compound, symmetry, case, theory, "distance from B to its nearest atom (at the core, charge +1) [Å]", "Löwdin charge of B (at the core, charge +1) [e]", distance of its best site from the core's centre (charge +1) [Å], excess Voronoi volume of its best site in the clean core (charge +1) [%]
silicon carbide (SiC), "F-43m, no. 216", "Si-site B in the core of the 30° Si-core Shockley partial, Burgers vector 1/6⟨112⟩, line along ⟨110⟩, glide plane (111), core structure: glide set, with its core atoms paired along the line, one defect per 12.3 Å of line", r²SCAN, 1.61, 0.19, 0.6, 11.1